formula	space group	case	functional	remark	result	experiment
Ni₂Al	Cmc2₁	at 5 GPa	r2SCAN	without LO-TO splitting	highest optical phonon frequency at Γ 387 1/cm	-
K₂SrI₄	C2/m	-	PBEsol	-	softest optical mode frequency at q = 0 (negative if unstable) 26.69 1/cm; direction-averaged optical dielectric constant 3.195; orientationally averaged refractive index in the long-wavelength limit 1.788	-
BaLaS₂F	P4/nmm	-0.5% biaxial strain in the (100) plane	HSE06	-	theoretical direct gap E_g,dir 1.290 eV; strain energy E_s 0.408 meV per atom; average in-plane normal stress (+ tensile, − compressive) -0.503 GPa	-
NbPtIr₄	F4̄3m	-	r2SCAN	without LO-TO splitting	highest optical phonon frequency at Γ 305 1/cm	-
Ag₃SbS₂Te₂	C2	-	HISS	-	theoretical direct gap E_g,dir 1.253 eV	-
Hg2SnGeAs4	I-42m	-	HSEsol	-	volume 26.1 Å³ per atom	-
AuSn	I4/mmm	-	OFR2	-	theoretical band gap E_g 0.00 eV	AuSn (B8_1, P63/mmc): band gap 0 eV (a metal, no gap)
WNi₃	Pm3̄m	-	HISS	-	density of states N(E) averaged over approximately E_F ± 0.2 eV 0.412 states/eV per atom; electron spin polarization in an energy window around E_F 92.46 %; largest local spin magnetic moment μ_spin 0.980 μB	-
ordered In₀.₅Ga₀.₅P	P3m1	-2.25% uniaxial strain along [1-100], other dimensions held	LDA	-	strain energy E_s 4.931 meV per atom; applied uniaxial stress (σ > 0 for tension) -3.126 GPa	-
NbWS2Te2	P3m1	-	rVV10	-	incompressibility 45 GPa	-
SrHe₂TiF₆	Fm3̄m	-	SevenNet-l3i5 (machine-learned potential)	-	volume 16.3 Å³ per atom	-
CuGeP2	I-42d	-	PET-MAD-S 1.6 (machine-learned potential)	-	volume 18.6 Å³ per atom	-